First-principles data

1. InGaZnO<sub>4</sub> in a low-density amorphous state at 5.24 g/cm³, O atom (bonded to 2 Ga and 1 Zn; 3.64 Å from the defect) at interstitial H (charge +1; as a hydroxyl; nearest metals Ga at 2.5 Å, Zn at 2.5 Å, Zn at 2.9 Å, In at 3.1 Å and In at 3.4 Å): DFT-r2SCAN (remark: not checked against measurements; a learned potential made the glass; without the cell's charged background, about 0.2 eV higher per unit of positive charge; with the core hole its sign may differ) O 1s BE shift (initial state only) vs. mean O BE of the defect-free film 0.16 eV, initial-state O 1s core-level binding energy shift relative to the same atom in the defect-free structure -0.06 eV
2. amorphous oxide with a metal composition of In:Ga:Zn = 4:2:3, O atom (bonded to 1 In and 2 Ga; 3.44 Å from the defect) at interstitial H (charge -1; as H on metal; nearest metals In at 1.9 Å, In at 1.9 Å, Zn at 3.5 Å, Zn at 3.5 Å and In at 3.6 Å): DFT-r2SCAN (remark: not checked against measurements; a learned potential made the glass; usually not the lowest form at this charge; includes a lasting rearrangement of the glass; without the cell's charged background, about 0.2 eV higher per unit of positive charge; with the core hole its sign may differ) O 1s BE shift (initial state only) vs. mean O BE of the defect-free film 0.31 eV, initial-state O 1s core-level binding energy shift relative to the same atom in the defect-free structure 0.11 eV